Computed values

CaWO3 (Pm-3m) by LDA (remark: doubtful: it includes the strain energy of another functional's geometry) → formation energy -2.7 eV/atom